Computed values

| compound | case | functional | remark | barrier for the forward reaction [eV] | reverse reaction barrier [eV] | total-energy change from initial to final state [eV] |
|---|---|---|---|---|---|---|
| model 3 of the SiO<sub>2</sub>/Si(001) interface | Si dangling bond (backed by three Si, a model of the Pb1 centre) near the interface, 1.0 Å into the Si from interface 1, total charge 0, reaction: Si• + H2 → Si-H + H | r2SCAN+rVV10 | one path at one site in one model; the same calculation in HSE06 missed its lab check | 1.22 | 0.08 | 1.14 |
| undercoordinated Si atom with three C neighbours near the interface of 4H-SiC/SiO<sub>2</sub> on the polar faces of the 4H-SiC | 0.8 Å into the 4H-SiC from interface 1, the Si face, (0001), of 4H-SiC against SiO2, total charge 0, reaction: Si-H + H2O → Si-OH + H2 | HSE06 | one path at one site in one model; not checked against measurements | 2.07 | 2.07 | 0.00 |